Computed values

FePPd [P4/nmm] was studied in r²SCAN-L, where its magnetic moment equals 0.3 μB per atom. Experimentally, unstrained Fe3Ge (cubic L1_2 (ε1), Pm-3m) has a saturation moment per atom of 1.65 μB (0 K). Within DFT-LDA, Fe$_{3}$Ge [Pm-3m] (+2% uniaxial strain along [001]) is found to have a magnetic moment of 1.4 μB per atom.